We ran TASK on near-interface C_O in an a-Al2O3/a-InGaZnO4 stack (in the amorphous InGaZnO4, 6.9 Å away from interface 1) (remark: one site in one model; one charge is only metastable; includes a wider rearrangement of the stack; an unsure charge correction; the same calculation in HSE06 missed its lab check) and found that its +6/+5 trap level above the valence band edge of amorphous InGaZnO4 is 3.80 eV.
We ran HISS on an O vacancy with 2 Al substituting for 2 neighboring Hf near the a-HfO2/a-InGaZnO4 interface (in the amorphous HfO2, 5.7 Å away from interface 1) (remark: one site in one model; a metastable level in HSE06; the defect moves or rebonds away from this site; includes a wider rearrangement of the stack; involves a charge at which the stack's own anions bond to each other; the same calculation in HSE06 missed its lab check) and found that its +3/+2 trap level above the valence band edge of amorphous InGaZnO4 is 2.44 eV.
We ran TASK on N on O's site with added F near the interface of amorphous SiO2 on amorphous InGaZnO4 (1.3 Å into the amorphous InGaZnO4 from interface 1) (remark: one site in one model; a metastable level in HSE06; includes a wider rearrangement of the stack; an unsure charge correction; its depth differs with its charge; the same calculation in HSE06 missed its lab check) and found that its +6/+5 trap level above the valence band edge of amorphous InGaZnO4 is 1.26 eV and its +4/+3 trap level above the valence band edge of amorphous InGaZnO4 is 1.32 eV.